Simulation summary

compound & symmetry & system & method & result \\
\hline
Sc2CuGa3 & P3m1 & - & DFT (r2SCAN) & a-axis length 4.216 angstrom; unit-cell edge length c 6.697 angstrom; crystallographic density D$_{x}$ 5.841 g/cm³; average nearest-neighbor distance 2.597 angstrom; shortest interatomic distance 2.481 angstrom \\
Ti5Ge3 & P63/mcm & Na substituting for Ti (8-fold site), 1 in 20 & DFT (r2SCAN) & a-axis length 7.559 angstrom; unit-cell edge length c 5.233 angstrom; average nearest-neighbor distance at the 8-coordinate dopant site 2.700 angstrom; ΔV/V (per-atom volumes) 0.985 % \\
ZrICl & C2/m & - & r2SCAN+D3(BJ) & a-axis length 14.86 angstrom; lattice parameter b 3.573 angstrom; unit-cell edge length c 6.392 angstrom; β angle of the conventional unit cell 107.1 degrees \\
B11 TiAg & - & W-for-Ti substitution (W$_{\mathrm{Ti}}$), 1 in 16 & DFT (r2SCAN) & a-axis length 2.880 angstrom; unit-cell edge length c 8.222 angstrom; average nearest-neighbor distance at the 12-coordinate dopant site 2.858 angstrom; ΔV/V (per-atom volumes) -0.572 % \\
FeCoAl2 & I41/amd & - & DFT (PBEsol) & a-axis length 5.659 angstrom; unit-cell edge length c 11.35 angstrom \\
Sc3InN4 & Pm-3m & C substituting for N (next to 6 Sc), 3.12% C & DFT (PBEsol) & a-axis length 4.528 angstrom; average nearest-neighbor distance at the 6-coordinate dopant site 2.276 angstrom; ΔV/V (per-atom volumes) 0.272 % \\
La2Ni3Si2 & C2/m & - & DFT (r2SCAN) & a-axis length 11.11 angstrom; lattice parameter b 3.753 angstrom; unit-cell edge length c 6.941 angstrom; crystallographic density D$_{x}$ 6.782 g/cm³; average nearest-neighbor distance 2.533 angstrom; β angle of the conventional unit cell 120.3 degrees \\
chalcopyrite AGSe & - & Br-for-Se substitution (Br$_{\mathrm{Se}}$), 1 in 16 & DFT (r2SCAN) & a-axis length 6.026 angstrom; unit-cell edge length c 11.19 angstrom; average nearest-neighbor distance at the 4-coordinate dopant site 2.793 angstrom; ΔV/V (per-atom volumes) 2.107 % \\